DFT results

* FeIr2Co (Pmmn), under biaxial strain of +1% in the (001) plane: DFT-r2SCAN density of states within about 0.2 eV of the Fermi level 1.037 states/eV per atom, spin polarisation near the Fermi level 19.77 %, largest spin moment on one atom 2.921 μB
* Ba2SnBi5 (I4mm): DFT-PBEsol density of states within about 0.2 eV of the Fermi level 0.461 states/eV per atom, shear modulus (Hill average) 17.70 GPa, Young's modulus (Hill average) 45.79 GPa, elastic constant C11 69.34 GPa, elastic constant C12 25.04 GPa, elastic constant C13 26.66 GPa
* InB4N2Sb3 (R3m): BEEF-vdW density of states within about 0.2 eV of the Fermi level 0.170 states/eV per atom
* Cu3Al (Pmmn): DFT-r2SCAN density of states within about 0.2 eV of the Fermi level 0.300 states/eV per atom
* Mn2CoIn (F-43m), under biaxial strain of +3.6% in the (001) plane: GAM density of states within about 0.2 eV of the Fermi level 1.135 states/eV per atom, mean Fermi velocity 2.602 10⁵ m/s, spin polarisation near the Fermi level -48.79 %, largest spin moment on one atom 4.080 μB
* Fe3CoSi4 (R3): DFT-r2SCAN density of states within about 0.2 eV of the Fermi level 0.408 states/eV per atom, spin polarisation near the Fermi level -68.73 %, largest spin moment on one atom 1.145 μB
* Ni2AgAl5 (Imm2): BEEF-vdW density of states within about 0.2 eV of the Fermi level 0.443 states/eV per atom
* HfCoC2 (P4/nmm): WC density of states within about 0.2 eV of the Fermi level 0.453 states/eV per atom
* Fe4ZnGa3 (R-3m), -0.8% uniaxial deformation along [1-100]: DFT-HSE06 density of states within about 0.2 eV of the Fermi level 0.252 states/eV per atom, spin polarisation near the Fermi level -27.04 %, largest spin moment on one atom 2.678 μB
* Hf8Zn (I4/mmm), at a pressure of 3 GPa: GAM density of states within about 0.2 eV of the Fermi level 0.934 states/eV per atom
* TiIr3SiGe (P-6m2): mBEEF density of states within about 0.2 eV of the Fermi level 0.790 states/eV per atom
* Ni2RhAl5 (Imm2): DFT-r2SCAN density of states within about 0.2 eV of the Fermi level 0.294 states/eV per atom
* Ta2CdBr6 (C2/m): r²SCAN+D3(BJ) density of states within about 0.2 eV of the Fermi level 0.242 states/eV per atom
* Tm2O2Se (P-3m1): EV93 density of states within about 0.2 eV of the Fermi level 1.323 states/eV per atom, spin polarisation near the Fermi level -88.85 %, largest spin moment on one atom 1.742 μB
* Cu2GeS3 (Imm2), under biaxial strain of +0.5% in the (001) plane: vdW-DF3-opt1 density of states within about 0.2 eV of the Fermi level 0.102 states/eV per atom
* Ru4NiAl5 (C2/m): vdW-DF-cx density of states within about 0.2 eV of the Fermi level 0.506 states/eV per atom
* Co2Ag2Ir3 (Cm), under biaxial strain of +1.6% in the (001) plane: HISS density of states within about 0.2 eV of the Fermi level 0.274 states/eV per atom, spin polarisation near the Fermi level 13.26 %, largest spin moment on one atom 2.316 μB
* CeCoSb2 (P4/nmm): optB86b-vdW+SOC density of states within about 0.2 eV of the Fermi level 1.169 states/eV per atom, largest spin moment on one atom 0.970 μB, largest orbital moment on one atom, in size 0.086 μB
* α-WB (I41/amd), under uniaxial strain of +4.5% in the [100] direction, other dimensions fixed: WC density of states within about 0.2 eV of the Fermi level 0.322 states/eV per atom
* Ti3Co5 (Cmmm), under uniaxial strain of +1% in the [001] direction, other dimensions fixed: BEEF-vdW density of states within about 0.2 eV of the Fermi level 0.619 states/eV per atom, spin polarisation near the Fermi level -18.55 %, largest spin moment on one atom 0.645 μB
* L1₂-ordered Pt3Ag, +0.5% uniaxial deformation along [110]: SCAN (remark: doubtful) density of states within about 0.2 eV of the Fermi level 0.861 states/eV per atom
* PdNi3GeSi3 (R3), +2% uniaxial strain along [11-20], other dimensions held: DFT-PBEsol density of states within about 0.2 eV of the Fermi level 0.369 states/eV per atom, energy relative to the unstrained cell 3.406 meV/atom, uniaxial stress, positive in tension 4.372 GPa
* InCuSn8 (C222): TM density of states within about 0.2 eV of the Fermi level 0.490 states/eV per atom
* CuSnZn2O4 (Imm2): rev-vdW-DF2 density of states within about 0.2 eV of the Fermi level 0.217 states/eV per atom